First-principles data

When LuY₃B₄ (Cm, monoclinic) ((001) biaxial strain, ε = -0.8%) is calculated with MACE-MPA-0 (machine-learned potential) (remark: without LO-TO splitting), the maximum zone-center phonon frequency (no LO-TO splitting) is 923 1/cm.
We ran DFT (PBEsol) on RbCO₃ (R3̄c, rhombohedral) (remark: without LO-TO splitting) and found that its maximum zone-center phonon frequency (no LO-TO splitting) is 1433 1/cm.
We ran PET-OMat-S (machine-learned potential) on Cr3Bi2 (R-3m) (remark: without LO-TO splitting) and found that its maximum zone-center phonon frequency (no LO-TO splitting) is 286 1/cm.
We ran r2SCAN meta-GGA on HfMg₆O₈ (Fm3̄m, cubic) (remark: without LO-TO splitting) and found that its maximum zone-center phonon frequency (no LO-TO splitting) is 698 1/cm.
We ran HSE06 hybrid DFT on Ga₂LaGe₂ (P3̄m1, trigonal) (remark: without LO-TO splitting) and found that its maximum zone-center phonon frequency (no LO-TO splitting) is 209 1/cm.
When SrLi₄As₂ (R3̄m, rhombohedral) is calculated with PET-OMAD-S (machine-learned potential) (remark: without LO-TO splitting), the maximum zone-center phonon frequency (no LO-TO splitting) is 422 1/cm.
When C₃GeSi₆ (R3m, rhombohedral) is calculated with PET-OMat-S (machine-learned potential) (remark: without LO-TO splitting), the maximum zone-center phonon frequency (no LO-TO splitting) is 773 1/cm.
When Hf₂N₂Se (P6₃/mmc, hexagonal) is calculated with r2SCAN meta-GGA (remark: without LO-TO splitting), the maximum zone-center phonon frequency (no LO-TO splitting) is 645 1/cm.